Simulation summary

compound, space group, case, theory, remark, result
amorphous Ga-Zn oxide (Ga:Zn = 2:1), -, "Ga atom (bonded to 5 O; to 4 O without the defect; 3.68 Å from the defect) at an O vacancy (charge +2; the missing O was bonded to 2 Ga and 1 Zn; nearest metals Ga at 1.9 Å, Ga at 2.1 Å, Zn at 2.5 Å, Ga at 3.4 Å and Ga at 3.5 Å)", r2SCAN, "not checked against measurements; a learned potential made the glass; without the cell's charged background, about 0.2 eV higher per unit of positive charge; with the core hole its sign may differ", initial-state Ga 1s core-level binding energy shift relative to the Ga average in the defect-free film 0.23 eV; initial-state chemical shift of the Ga 1s XPS binding energy from the same atom's defect-free value -0.10 eV
reaction ZrCp2Cl2* + H* → ZrCpCl2* + CpH* on Al-terminated D023-ZrAl3(110), -, -, optB88-vdW//rev-vdW-DF2, this method puts whole depositions too far uphill, "energy change of the surface reaction, each species adsorbed on its own -0.30 eV"
the (20-21)[1-210] symmetric tilt grain boundary in hcp Hf, -, -, r2SCAN + Landauer transport, this method missed its lab check, area-normalized resistance 1.79 fΩ m²; mean electron reflectance 47.9 %; Landauer–Büttiker conductance per unit area 0.2680 ×10¹⁵ S/m²
"substrate-free HfO2 film 8 cation layers thick, cut parallel to the (110) plane of the tetragonal P42/nmc crystal", -, "indices referred to a 3.6 × 3.6 × 5.2 Å cell, in-plane lattice parameters optimized, as-cut areas used, clean surfaces", LDA on r2SCAN+rVV10 geometries, not checked against measurements, absolute electrostatic potential energy difference between the vacuum regions on either side of the slab 0.08 eV
"freestanding (010)-oriented Hf0.5Zr0.5O2 thin film 6 cation layers thick, cut from the ferroelectric orthorhombic Pca2_1 phase", -, "polarization along the c axis, alternating Hf/Zr layers, coverage of 4 H2O per 27 Å² on each surface", r2SCAN+rVV10, this method missed its lab check; the bare film is only metastable, ΔE per adsorbed H2O with respect to the clean film (negative when adsorption is favored) -1.342 eV
zinc-blende GaAs, F-43m, "S on As's site next to interstitial H, charge +1, spin 1/2, about C3v symmetry, nucleus: As with 4 Ga at 2.44 to 2.45 Å, 8.52 Å from the atom with the most spin, mean of 3 alike", PBEsol on HSE06 geometries, this charge is never the stable one, ∫(ρ↑ − ρ↓) dV over the atom's Voronoi cell 0.016 electrons
(NH2 + H)/AlN(10-10) at a coverage of one NH2 on each surface Al and one H on each surface N, -, "reaction N-H* + Ti(NMe2)4 → N-Ti(NMe2)3* + HNMe2 (first ligand exchange), periodic cell with a 0.93 nm² cross section", r2SCAN+rVV10, this method missed its lab check on barriers; other bonds change too, transition-state energy above the adsorbed reactants 0.56 eV; ΔE‡ relative to separated reactants -0.34 eV; reverse barrier from an intermediate 0.31 eV
gaseous Cu(NH2)(acac), -, name: (acetylacetonato)(amido)copper, G0W0@ωB97X-D3(BJ)//ωB97X-D3(BJ), not checked against measurements, "BE of occupied level 25 (levels counted from the highest, degeneracies grouped) 14.2 eV; BE of occupied level 26 (levels counted from the highest, degeneracies grouped) 14.2 eV; BE of occupied level 27 (levels counted from the highest, degeneracies grouped) 14.3 eV; BE of occupied level 28 (levels counted from the highest, degeneracies grouped) 14.6 eV; BE of occupied level 29 (levels counted from the highest, degeneracies grouped) 15.0 eV; BE of occupied level 30 (levels counted from the highest, degeneracies grouped) 15.3 eV"